[r2SCAN meta-GGA] InGaZnO₄ in the R3m structure with 25% Ti occupancy of the In positions (dopant density 3.1×10²¹ cm⁻³), layered Ga/Zn ordering, periodically repeated neutral impurities, r2SCAN lattice of the pure host crystal, spin-orbit coupling not included (remark: not checked against measurements; dopant states pin the Fermi level, so the carrier count is an estimate): mean energy of the lowest majority-spin Ti d level in the conduction band (above the valence band edge) = 2.66 eV, bottom of the lowest majority-spin Ti d level in the conduction band (above the valence band edge) = 2.30 eV, top of the lowest majority-spin Ti d level in the conduction band (above the valence band edge) = 2.73 eV, occupancy of the lowest majority-spin Ti d level in the conduction band = 80 %, share on Ti of the lowest majority-spin Ti d level in the conduction band = 84 %
[r2SCAN meta-GGA] InGaZnO4 (R3m) with Ti on 25% of the Zn sites (3.1×10²¹ cm⁻³), crystal with Ga and Zn in separate layers, periodic array of neutral dopants, at the undoped r2SCAN lattice, no spin-orbit coupling (remark: not checked against measurements; dopant states pin the Fermi level, so the carrier count is an estimate; the valence band edge is ill-defined): mean energy of the lowest majority-spin Ti d level in the conduction band (above the valence band edge) = 3.59 eV, bottom of the lowest majority-spin Ti d level in the conduction band (above the valence band edge) = 3.38 eV, top of the lowest majority-spin Ti d level in the conduction band (above the valence band edge) = 3.71 eV, occupancy of the lowest majority-spin Ti d level in the conduction band = 52 %, share on Ti of the lowest majority-spin Ti d level in the conduction band = 82 %